DFT results

bare (110)-oriented tungsten surface, surface W atom (bonded to 10 W, and to Hf of the adsorbate; level with the adsorbate-free surface's top heavy atom) beside the adsorbed product of the step Hf(NMe2)4 → Hf(NMe2)3* + NMe2*, adsorbed at an areal density of 0.88/nm²
functional: r²SCAN ΔSCF on r²SCAN+rVV10 geometries
remark: its lab check passed, but had no case like this; the product may have lower forms
Fermi-referenced W 4f7/2 XPS binding energy calibrated to a single measured peak: 30.89 eV
W 4f7/2 chemical shift referenced to the substrate's own W 4f7/2 line: -0.50 eV
initial-state W 4f7/2 chemical shift referenced to the substrate signal: -0.41 eV
W 4f7/2 core-level shift from the substrate line (final-state part only): -0.09 eV